{"formula": "Cs₃TlCl₄", "sg": "No. 229", "xc": "DD-RSH-CAM with spin-orbit coupling", "calculated band gap [eV]": 5.6}